First-principles data

hydroxylated hexagonal La2O3(0001) with 10.0 × 10¹⁴ OH per cm², band of the bend of OH bonded to Hf and two La (the highest in wavenumber of 4 such; one mode per cell) at the reacting site before the step O-HfCl3* + H2O → O-HfCl2(OH)* + HCl (earlier: HfCl4 binds at O-H and loses Cl as HCl), 1.2 nm² cell
functional: r2SCAN+rVV10
remark: not checked against measurements; one of several forms of this termination
per-cell infrared absorption intensity for light polarized normal to the surface: 64 km/mol

non-crystalline In–Ga–Zn oxide with [In]:[Ga]:[Zn] = 3:2:1, O atom (neighbours In at 2.08 Å (which has 5 O), In at 2.12 Å (6 O), In at 2.15 Å (6 O), In at 2.18 Å (6 O)), defect-free, quenched sample 8
functional: HSE06 ΔSCF on r2SCAN geometries
remark: not checked against measurements; a learned potential made the glass
ΔE_B(O 1s) with respect to the pristine-film O average: -0.18 eV

[Cu(C3H4N2)2(OH)(H2O)2]⁺(aq), square pyramidal, doublet, ligand bound by 2 ring N, protonated at ring N ×2; ligand, in any protonation state: pyrazole
functional: ωB97M-V/SMD//B3LYP-D4 with no outer waters
lowest Wiberg bond order from Cu to the ligand's ring N: 0.21
highest Wiberg bond order from Cu to the ligand's ring N: 0.24
Wiberg bond order of the Cu–hydroxide bond: 0.31
minimum copper–water Wiberg bond index: 0.05
maximum Cu–OH₂ Wiberg bond index: 0.15

single Pd atom adsorbed on Hf(0001)
functional: r2SCAN+rVV10
remark: this method missed its lab check on metal adatoms; the slab's magnetism may be an artefact
ΔE_ads from the free atom (negative = exothermic): -5.518 eV

reaction AlH3(N(CH3)3)* → AlH3* + N(CH3)3* on Mo(110) precovered with 14.3 Al per nm², 1.12 nm² cell
functional: harmonic transition-state theory on r2SCAN+rVV10//rev-vdW-DF2
remark: the same calculation in rev-vdW-DF2 missed its lab check on clean surfaces' barriers; may be too fast, as any rise to the separated fragments isn't counted
log10 k_f(200 °C) in s⁻¹: 4.5
log10 k_f(300 °C) in s⁻¹: 6.1
log10 k_f(400 °C) in s⁻¹: 7.3
log10 of the reactive sticking probability at 300 °C: 0.0

the transition state of the gas-phase protolysis Ir(hfac)(CO)2 + N2H4 → Ir(NH2NH)(CO)2 + Hhfac, singlet path, step 2 of 2; Hhfac: hexafluoroacetylacetone (enol), hfac: hexafluoroacetylacetonate
functional: ωB97X-D3(BJ)
r_H–O (bond formed during the reaction): 1.16 Å
Mayer bond order for the hydrogen–oxygen bond established in the course of the reaction: 0.61

acid dissociation equilibrium [Fe(C3H4N2)2(H2O)4]³⁺ ⇌ [Fe(C3H4N2)2(OH)(H2O)3]²⁺ + H⁺ in water, ligand, in any protonation state: imidazole
functional: r2SCAN-D4/SMD//B3LYP-D4 with 12 explicit outer waters
remark: the same calculation in ωB97M-V/SMD missed its lab check; the method's mean absolute error on like measurements is 2.6 log units
acid ionization constant (pK_a) at 25 °C: 1.4

diamond cubic Si (Fd-3m), interstitial Si, net spin 0 μB at charge 0 and 1 μB at charge -1
functional: DD-r2SCAN
remark: such values missed their lab check
reorganization energy in charge state 0, from the optimized geometry of charge state -1: 0.06 eV
electron–phonon coupling strength (Huang–Rhys factor) in charge state 0, from the geometry of charge state -1: 3.0
effective harmonic phonon energy of the q = 0 potential energy curve in the 0/-1 configuration coordinate diagram: 21 meV
reorganization energy in charge state -1, from the optimized geometry of charge state 0: 0.06 eV
electron–phonon coupling strength (Huang–Rhys factor) in charge state -1, from the geometry of charge state 0: 2.9
effective harmonic phonon energy of the q = -1 potential energy curve in the 0/-1 configuration coordinate diagram: 21 meV

reaction IrCp(CO)2* + O* → IrCp(CO)* + CO2* on Ir(211) precovered with 7.7 O per nm², 1.82 nm² cell
functional: RPBE//rev-vdW-DF2
remark: an adsorbed state may be short-lived; the barrier may be too low, as DFT didn't follow the whole path; DFT didn't follow the whole path
activation barrier with respect to the separately adsorbed reactants: 2.08 eV

AlFe (#221), in tension along [110], other stresses relaxed
functional: RPBE
remark: the same calculation in r2SCAN missed its lab check; in r2SCAN an instability sets in before the peak
ideal strength in tension (first peak of the true stress vs. strain curve): 33.2 GPa

COOH adsorbed on Rh(211) precovered with 1.7 (MeCp) per nm², 1.78 nm² cell
functional: RPBE//rev-vdW-DF2
remark: the same calculation in rev-vdW-DF2 missed its lab check on clean surfaces; the layer has a lower arrangement that the search missed; the clean surface's cell may differ in width
change in adsorption energy relative to the clean surface (positive = weaker binding): -0.21 eV

the aqueous cleavage of the Si-C bond of Si(OH)F2-CH2SiH3 (a cluster model of SiC or SiCO) by OH⁻ with N(CH3)4⁺, 3 further explicit waters, etchant at 1 mol/L, its parts already together, associative path
functional: ωB97M-V/SMD//B3LYP-D4
remark: this method missed its lab check
electronic complexation energy (reactant complex minus separated reactants): -104.5 kJ mol⁻¹
electronic energy of TS1 (Si–O bond formation and 2 H transfers) relative to the separated reactants: -40.8 kJ mol⁻¹
electronic energy change on forming the intermediate adduct from the isolated reactants: -118.9 kJ mol⁻¹
relative electronic energy of transition state 2 (Si-C scission and H transfer, separated reactants as zero): 21.7 kJ mol⁻¹
electronic energy of the post-reaction complex with respect to the separated reactants: -207.1 kJ mol⁻¹

MoP (#187), freestanding 3.02-nm-thick (0001)-oriented thin film, 19 atomic layers, both faces Mo-terminated, with 5.5 O atoms/nm² adsorbed in an ordered layer on the top face, 300 K, current along [11-20]
functional: PBEsol + non-self-consistent spin-orbit coupling on rescaled r2SCAN geometries
remark: not checked against measurements
Sharvin conductance per unit width with E_F shifted by -0.2 eV: 20.3 G₀/nm
Sharvin conductance per unit width with E_F shifted by -0.1 eV: 21.4 G₀/nm
Sharvin conductance per unit width with E_F shifted by +0.1 eV: 20.4 G₀/nm
Sharvin conductance per unit width with E_F shifted by +0.2 eV: 19.7 G₀/nm

MoO2Cl2 on clean amorphous HfO2, coverage 0.84 per nm², intact
functional: r2SCAN+rVV10
remark: one small patch, and a learned potential made the glass
shortest Cl(adsorbate)-Hf(surface) bond length: 2.61 Å
shortest O(adsorbate)-Hf(surface) bond length: 2.09 Å
shortest Mo(adsorbate)-O(surface) bond length: 1.87 Å
largest change in Mo–Cl bond distance upon adsorption: 0.348 Å
largest change in Mo–O bond distance upon adsorption: 0.113 Å

single nitrogen vacancy near the interface of fully strained Al0.5Ga0.5N on (0001)-oriented GaN, 1.6 Å into the GaN from interface 1, the Ga face, (0001), of GaN against Al0.5Ga0.5N, at a site bonded to 4 Ga
functional: HSE
remark: one site in one model; this method missed its lab check
defect transition level (+3/+1) above E_V of GaN: 0.44 eV
(+3/+1) charge transition level below the CBM of GaN: 2.77 eV
defect transition level (+3/+1) above E_V of Al0.5Ga0.5N: 0.83 eV
(+3/+1) charge transition level below the CBM of Al0.5Ga0.5N: 3.32 eV
defect transition level (+1/0) above E_V of GaN: 3.11 eV
(+1/0) charge transition level below the CBM of GaN: 0.10 eV

a-Si3N4 with 4.3 NH2/nm² and 4.3 NH/nm², etch step (*N)2(*NH)SiF + HF(g) + HF(g) → (*N)2SiF2 + *NH2 + HF(g) (HF breaking the Si-N back bond (to *NH), with a second HF as the proton's relay), at the Si that starts bonded to F at 1.61, N at 1.70, N at 1.78 and N at 1.82 Å, whose 1.70 Å bond breaks, 1.16 nm² cell
functional: HSE06-D3(BJ)//r2SCAN+rVV10
remark: not checked against measurements; its edge-sharing tetrahedra may be unusually reactive; one patch of a glass that a learned potential made; one site of one small amorphous model; the path runs on past a lower adduct; the surface is metastable, as it has a lower form
ΔE (separated reactants → separated products): 1.31 eV
energy change on forming the adsorbed products from the separated reactants: 0.69 eV
desorption energy of the gas-phase product: 0.62 eV